Simulation summary

Calculations on P<sub>N</sub> in Na<sub>5</sub>MoNO<sub>4</sub> in Cmcm, orthorhombic (on 1 of 4 sublattice sites) with hybrid DFT (HSE06) yield a substitution energy of 0.77 eV.